| crystal | symmetry | case | theory | remark | result |
|---|---|---|---|---|---|
| V4SiSe8 | F-43m | - | MS-B86bl | - | density of electronic states g(E) within roughly 0.4 eV on either side of the Fermi level 0.439 states/eV per atom; spin polarisation near the Fermi level 88.12 %; largest local spin magnetic moment μ_spin 1.976 Bohr magnetons |
| Hf6Zn4CdSi | Cmmm | - | vdW-DF-cx | - | density of electronic states g(E) within roughly 0.4 eV on either side of the Fermi level 0.713 states/eV per atom |
| SrLi2SiTe4 | P-42_1m | - | DFT (PBEsol) | doubtful | density of electronic states g(E) within roughly 0.4 eV on either side of the Fermi level 0.371 states/eV per atom |
| Hf10PdPt | C2/m | - | r2SCAN meta-GGA | - | density of electronic states g(E) within roughly 0.4 eV on either side of the Fermi level 1.056 states/eV per atom; G_VRH 46.94 GPa; Hill Young's modulus EH 124.2 GPa; VRH Poisson's ratio 0.323; polycrystalline longitudinal elastic wave velocity vl 3.589 km/s; isotropic aggregate VS 1.834 km/s |
| Mo3GaC2 | P6_3/mmc | at the lattice parameters of V3GaC2 | DFT-LDA | - | density of electronic states g(E) within roughly 0.4 eV on either side of the Fermi level 0.653 states/eV per atom |
| SnCu3O4 | Pc | - | r2SCAN meta-GGA | - | density of electronic states g(E) within roughly 0.4 eV on either side of the Fermi level 0.361 states/eV per atom; spin polarisation near the Fermi level -66.32 %; largest local spin magnetic moment μ_spin 0.378 Bohr magnetons |
| NbVNi4 | Pmmn | - | HISS | - | density of electronic states g(E) within roughly 0.4 eV on either side of the Fermi level 0.492 states/eV per atom |
| BaRuCoO6 | P-31m | - | BEEF-vdW | - | density of electronic states g(E) within roughly 0.4 eV on either side of the Fermi level 0.564 states/eV per atom; spin polarisation near the Fermi level -29.17 %; largest local spin magnetic moment μ_spin 1.074 Bohr magnetons |